DFT results

Calculations on CH2 adsorbed on the Mo(110) surface with 2.3 preadsorbed EtCp ligands per nm² (1.75 nm² cell) with rev-vdW-DF2 yield a net charge of the adsorbed species by Bader analysis of -0.82 e, a ΔΦ_ads of 0.05 eV and a top harmonic vibrational frequency of the adsorbed species of 2901 cm^-1.
Calculations on HCOOH adsorbed on Ru(0001) precovered with 2.5 acac per nm² (1.59 nm² cell, acac: acetylacetonate) with rev-vdW-DF2 yield a net charge of the adsorbed species by Bader analysis of -0.60 e, a ΔΦ_ads of -0.26 eV and a top harmonic vibrational frequency of the adsorbed species of 3112 cm^-1.
With rev-vdW-DF2, we obtain for CH3C(CH2)CH2* on Al-terminated NiAl(100) a net charge of the adsorbed species by Bader analysis of -1.97 e, a ΔWF on adsorption, 1.0 nm² per adsorbate of 0.13 eV and a top harmonic vibrational frequency of the adsorbed species of 2963 cm^-1.
Calculations on acetylacetone (enol) adsorbed on amorphous Ta2O5 with 4.7 OH per nm² (coverage 0.79 per nm², intact) with r2SCAN+rVV10 (remark: one small patch, and a learned potential made the glass; the surface is metastable, as it has a lower form) yield a net charge of the adsorbed species by Bader partitioning of 0.07 e and a vacuum energy level shift on adsorption of -0.09 eV.